Calculated properties

| Compound | Symmetry | Theory | Energy separation between the two highest valence bands [eV] |
|---|---|---|---|
| C$_{12}$H$_{12}$B$_2$N$_4$ | P2$_1$/c, monoclinic | r2SCAN+rVV10 | 0.00 |
| Sr4SeS3 | P4/mmm | r2SCAN+rVV10 | 0.00 |
| C$_8$H$_9$BrO$_2$ | Pnma, orthorhombic | r2SCAN+rVV10 | 0.00 |
| LiCuNb2O6 | R3 | r²SCAN | 0.12 |
| SrSiO$_3$ | Pm-3m, cubic | r²SCAN | 0.00 |
| tetragonal LaOF | - | r²SCAN | 0.45 |
| Sr$_2$TeF$_2$ | I4/mmm, tetragonal | r²SCAN | 1.20 |
| Cs2Na2CeSe4 | C2/m | r2SCAN+rVV10 | 0.04 |
| Ac$_2$ZrN$_2$S$_2$ | I4/mmm, tetragonal | r²SCAN | 0.00 |
| C$_8$H$_{12}$N$_2$O$_4$ | P-1, triclinic | r2SCAN+rVV10 | 0.00 |
| SrZnTeO5 | C2/c | r²SCAN | 0.01 |
| LiPr(CO3)2 | C2/c | r²SCAN | 0.01 |